DFT results

1. Sc<sub>2</sub>Co<sub>3</sub>Al, (10-10)-cut slab, ~9 Å thick, indexed on the ordered crystal's axes, outermost Co replaced by Ni: PBEsol mean nearest-neighbour distance 2.450 Å, height difference Δz between the highest and lowest atoms 7.245 Å, distance from a substituted site to the nearest host atom in the film 2.363 Å
2. (11-20)-oriented HgSnS surface [P3m1], t<sub>film</sub> = 5.9 Å: PBEsol electron affinity (EA) 3.7 eV
3. HfZrAg<sub>2</sub>, (110)-cut slab, t ≈ 7 Å, outermost Zr atoms replaced with Lu: r²SCAN density of electronic states g(E) within roughly 0.2 eV on either side of the Fermi level 0.781 states/eV per atom
4. WS<sub>2</sub>O [Cmme]: r²SCAN Voigt–Reuss–Hill shear modulus 23.81 GPa, VRH Young's modulus 58.14 GPa, VRH Poisson's ratio 0.221, longitudinal sound speed in the polycrystalline material 3.809 km s⁻¹, transverse elastic wave velocity in the polycrystal 2.280 km s⁻¹, θ<sub>D</sub> from elastic constants 260.7 K
5. MgAg<sub>8</sub>Sn<sub>2</sub> [P-1], neutral Ag-site vacancy (site 1 of 4), pure-element reservoirs, 33-atom supercell: r²SCAN E<sub>form</sub> 0.5 eV
6. (1 0 0)-oriented Y<sub>2</sub>Pd<sub>2</sub>Au surface [P4/mbm], t<sub>film</sub> = 3.7 Å: HSE06 (remark: doubtful) work function Φ 3.7 eV
7. Hf<sub>2</sub>Pd<sub>3</sub>Ag [P4mm], neutral Ag-site vacancy, pure-element reservoirs, 24-atom supercell: r²SCAN E<sub>form</sub> 1.6 eV
8. GeBi<sub>2</sub>Te<sub>4</sub> [R-3m], Lu atom occupying a Bi lattice site, substituted fraction x = 1/8: rVV10 unit cell dimension a 4.421 Å, unit cell dimension c 41.97 Å, average distance from the dopant site to its 6 nearest neighbors 3.086 Å, relative change in mean atomic volume -0.359 %
9. cubic double perovskite Sr<sub>2</sub>AlTaO<sub>6</sub>, Rb atom occupying a Sr lattice site, substituted fraction x = 1/8: HSE06 theoretical largest gap near E<sub>F</sub> 5.146 eV, theoretical E<sub>LUMO</sub> − E<sub>HOMO</sub> 0.000 eV
10. (11-20)-oriented PtNi<sub>3</sub>Cu<sub>2</sub>Al<sub>4</sub> surface [P3m1], t<sub>film</sub> = 4.0 Å: PBEsol theoretical band gap 0.0 eV
11. YbFe4Ge2 [P42/mnm], (100) surface, 3.5 Å film: HSE06 magnetization M 1.5 Bohr magnetons per atom
12. (11-20)-oriented CaMg<sub>5</sub>P<sub>4</sub> surface [P-3m1], t<sub>film</sub> = 6.3 Å: LDA (remark: doubtful: it includes the strain energy of another functional's geometry) surface energy γ 1.1 J/m^2
13. Sc<sub>2</sub>FeCo<sub>3</sub>, (10-10)-cut slab, ~8 Å thick, indexed on the ordered crystal's axes, outermost Sc replaced by Zr: AM05 work function Φ 3.2 eV
14. Ti<sub>4</sub>VC<sub>2</sub>N<sub>3</sub> [R3m], As atom occupying a N lattice site (site 3 of 3), substituted fraction x = 1/12: r²SCAN density of electronic states g(E) within roughly 0.4 eV on either side of the Fermi level 0.368 states/eV per atom
15. NiO<sub>2</sub>, N atom occupying an O lattice site in a sheet, substituted fraction x = 1/24: r²SCAN+rVV10 total spin moment m<sub>s</sub> of the cell 1 μ_B, maximum site-projected spin moment 0.561 μ_B
16. Ca<sub>5</sub>Ga<sub>2</sub>N<sub>4</sub> [Cmce]: r²SCAN unit cell dimension a 4.837 Å, lattice constant b 11.11 Å, unit cell dimension c 14.26 Å, D<sub>calc</sub> 3.432 g/cm³, mean nearest-neighbour distance 2.171 Å, shortest interatomic distance d<sub>min</sub> 1.963 Å [lab value: Ca5Ga2N4 (phase not stated): density 3.42 g/cm³ (orthorhombic, X-ray density)]